Relaxed structures from a DFT study of these cases:
- a bilayer of PtSSe (S-Pt-Se from the bottom) on PtSSe (Se-Pt-S from the bottom) in AcB CaB stacking; sites lettered from the bottom, anions in capitals
- a bilayer of PtSSe (S-Pt-Se from the bottom) on PtSSe (Se-Pt-S from the bottom) midway between AcB CaB and AcB AbC stacking; sites lettered from the bottom, anions in capitals
- a bilayer of PtSSe (S-Pt-Se from the bottom) on PtSSe (Se-Pt-S from the bottom) in AcB BcA stacking; sites lettered from the bottom, anions in capitals
- a bilayer of PtSSe (S-Pt-Se from the bottom) on PtSSe (Se-Pt-S from the bottom) sliding from AcB CaB to AcB AbC stacking; sites lettered from the bottom, anions in capitals
- a bilayer of PtSSe (S-Pt-Se from the bottom) on PtSSe (Se-Pt-S from the bottom) with its upper layer shifted 1/6 of the cell's long diagonal from AcB BcA stacking; sites lettered from the bottom, anions in capitals
- a bilayer of PtSSe (S-Pt-Se from the bottom) on PtSSe (Se-Pt-S from the bottom) with its upper layer shifted 5/12 of the cell's long diagonal from AcB BcA stacking; sites lettered from the bottom, anions in capitals

They can include metastable forms, forms that only their symmetry keeps from distorting, and reference structures, such as a clean host or a free molecule. Many lattices were held, and may come from another functional.

A free-standing sheet (2 Pt, 2 S and 2 Se atoms), relaxed in r2SCAN+rVV10:
6
Lattice="3.1233 -1.8033 0 3.1233 1.8033 0 0 0 23" pbc="T T F"
Se 4.164 0 7.062
Pt 2.082 0 8.415
S 0 0 9.641
S 0 0 13.359
Pt 2.082 0 14.585
Se 4.164 0 15.938

A free-standing sheet (2 Pt, 2 S and 2 Se atoms), relaxed in r2SCAN+rVV10 with the layers' lateral shift held:
6
Lattice="3.1233 -1.8033 0 3.1233 1.8033 0 0 0 23" pbc="T T F"
Se 4.167 0 7.244
Pt 2.084 0 8.597
S 6.243 0 9.822
S 1.046 0 13.178
Pt 3.121 0 14.403
Se 5.204 0 15.756

A free-standing sheet (2 Pt, 2 S and 2 Se atoms), relaxed in r2SCAN+rVV10:
6
Lattice="3.1233 -1.8033 0 3.1233 1.8033 0 0 0 23" pbc="T T F"
Se 4.164 0 7.511
Pt 2.082 0 8.866
S 0 0 10.09
S 2.082 0 12.912
Pt 4.164 0 14.132
Se 0 0 15.488

A free-standing sheet (2 Pt, 2 S and 2 Se atoms), relaxed in r2SCAN+rVV10 with the layers' lateral shift held:
6
Lattice="3.1233 -1.8033 0 3.1233 1.8033 0 0 0 23" pbc="T T F"
Se 4.163 0 7.472
Pt 2.082 0 8.826
S 0.001 0 10.05
S 2.6 0 12.952
Pt 4.688 0 14.172
Se 0.521 0 15.528

A free-standing sheet (2 Pt, 2 S and 2 Se atoms), relaxed in r2SCAN+rVV10 with the layers' lateral shift held:
6
Lattice="3.1233 -1.8033 0 3.1233 1.8033 0 0 0 23" pbc="T T F"
Se 4.164 0 7.44
Pt 2.084 0 8.795
S 6.245 0 10.017
S 3.122 0 12.983
Pt 5.207 0 14.205
Se 1.04 0 15.56

A free-standing sheet (2 Pt, 2 S and 2 Se atoms), relaxed in rev-vdW-DF2:
6
Lattice="3.1418 -1.8139 0 3.1418 1.8139 0 0 0 23" pbc="T T F"
Se 4.189 0 7.107
Pt 2.095 0 8.468
S 0 0 9.694
S 0 0 13.306
Pt 2.095 0 14.532
Se 4.189 0 15.893

A free-standing sheet (2 Pt, 2 S and 2 Se atoms), relaxed in rev-vdW-DF2 with the layers' lateral shift held:
6
Lattice="3.1418 -1.8139 0 3.1418 1.8139 0 0 0 23" pbc="T T F"
Se 4.192 0 7.289
Pt 2.097 0 8.651
S 6.279 0 9.876
S 1.053 0 13.125
Pt 3.138 0 14.349
Se 5.234 0 15.711

A free-standing sheet (2 Pt, 2 S and 2 Se atoms), relaxed in rev-vdW-DF2:
6
Lattice="3.1418 -1.8139 0 3.1418 1.8139 0 0 0 23" pbc="T T F"
Se 4.189 0 7.567
Pt 2.095 0 8.931
S 0 0 10.156
S 2.095 0 12.848
Pt 4.189 0 14.067
Se 0 0 15.432

A free-standing sheet (2 Pt, 2 S and 2 Se atoms), relaxed in rev-vdW-DF2 with the layers' lateral shift held:
6
Lattice="3.1418 -1.8139 0 3.1418 1.8139 0 0 0 23" pbc="T T F"
Se 4.187 0 7.529
Pt 2.095 0 8.892
S 0.002 0 10.117
S 2.615 0 12.886
Pt 4.716 0 14.106
Se 0.524 0 15.471

A free-standing sheet (2 Pt, 2 S and 2 Se atoms), relaxed in rev-vdW-DF2 with the layers' lateral shift held:
6
Lattice="3.1418 -1.8139 0 3.1418 1.8139 0 0 0 23" pbc="T T F"
Se 4.188 0 7.497
Pt 2.097 0 8.861
S 6.283 0 10.083
S 3.141 0 12.917
Pt 5.238 0 14.139
Se 1.046 0 15.503

A free-standing sheet (2 Pt, 2 S and 2 Se atoms), relaxed in optB86b-vdW:
6
Lattice="3.1393 -1.8125 0 3.1393 1.8125 0 0 0 23" pbc="T T F"
Se 4.186 0 7.107
Pt 2.093 0 8.468
S 0 0 9.695
S 0 0 13.305
Pt 2.093 0 14.532
Se 4.186 0 15.893

A free-standing sheet (2 Pt, 2 S and 2 Se atoms), relaxed in optB86b-vdW with the layers' lateral shift held:
6
Lattice="3.1393 -1.8125 0 3.1393 1.8125 0 0 0 23" pbc="T T F"
Se 4.188 0 7.285
Pt 2.095 0 8.647
S 6.274 0 9.873
S 1.052 0 13.127
Pt 3.136 0 14.352
Se 5.23 0 15.715

A free-standing sheet (2 Pt, 2 S and 2 Se atoms), relaxed in optB86b-vdW:
6
Lattice="3.1393 -1.8125 0 3.1393 1.8125 0 0 0 23" pbc="T T F"
Se 4.186 0 7.559
Pt 2.093 0 8.924
S 0 0 10.15
S 2.093 0 12.854
Pt 4.186 0 14.074
Se 0 0 15.439

A free-standing sheet (2 Pt, 2 S and 2 Se atoms), relaxed in optB86b-vdW with the layers' lateral shift held:
6
Lattice="3.1393 -1.8125 0 3.1393 1.8125 0 0 0 23" pbc="T T F"
Se 4.184 0 7.521
Pt 2.093 0 8.886
S 0.002 0 10.111
S 2.613 0 12.891
Pt 4.712 0 14.113
Se 0.523 0 15.478

A free-standing sheet (2 Pt, 2 S and 2 Se atoms), relaxed in optB86b-vdW with the layers' lateral shift held:
6
Lattice="3.1393 -1.8125 0 3.1393 1.8125 0 0 0 23" pbc="T T F"
Se 4.185 0 7.489
Pt 2.095 0 8.854
S 6.278 0 10.078
S 3.139 0 12.922
Pt 5.234 0 14.146
Se 1.045 0 15.511

A free-standing sheet (2 Pt, 2 S and 2 Se atoms), relaxed in LDA:
6
Lattice="3.1145 -1.7982 0 3.1145 1.7982 0 0 0 23" pbc="T T F"
Se 4.153 0 7.186
Pt 2.076 0 8.514
S 0 0 9.705
S 0 0 13.295
Pt 2.076 0 14.486
Se 4.153 0 15.814

A free-standing sheet (2 Pt, 2 S and 2 Se atoms), relaxed in LDA with the layers' lateral shift held:
6
Lattice="3.1145 -1.7982 0 3.1145 1.7982 0 0 0 23" pbc="T T F"
Se 4.155 0 7.398
Pt 2.079 0 8.727
S 6.225 0 9.917
S 1.043 0 13.083
Pt 3.111 0 14.273
Se 5.19 0 15.602

A free-standing sheet (2 Pt, 2 S and 2 Se atoms), relaxed in LDA:
6
Lattice="3.1145 -1.7982 0 3.1145 1.7982 0 0 0 23" pbc="T T F"
Se 4.153 0 7.708
Pt 2.076 0 9.039
S 0 0 10.233
S 2.076 0 12.771
Pt 4.153 0 13.958
Se 0 0 15.291

A free-standing sheet (2 Pt, 2 S and 2 Se atoms), relaxed in LDA with the layers' lateral shift held:
6
Lattice="3.1145 -1.7982 0 3.1145 1.7982 0 0 0 23" pbc="T T F"
Se 4.151 0 7.674
Pt 2.077 0 9.006
S 0.002 0 10.198
S 2.592 0 12.805
Pt 4.675 0 13.993
Se 0.519 0 15.325

A free-standing sheet (2 Pt, 2 S and 2 Se atoms), relaxed in LDA with the layers' lateral shift held:
6
Lattice="3.1145 -1.7982 0 3.1145 1.7982 0 0 0 23" pbc="T T F"
Se 4.151 0 7.643
Pt 2.079 0 8.975
S 6.228 0 10.164
S 3.114 0 12.836
Pt 5.193 0 14.025
Se 1.036 0 15.357

A free-standing sheet (2 Pt, 2 S and 2 Se atoms), relaxed in r2SCAN+rVV10 with the layers' lateral shift held:
6
Lattice="3.1233 -1.8033 0 3.1233 1.8033 0 0 0 23" pbc="T T F"
Se 4.164 -0.003 7.354
Pt 2.083 -0.003 8.708
S 3.123 -1.798 9.932
S 3.123 0.445 13.068
Pt 5.207 0.454 14.292
Se 1.041 0.454 15.646
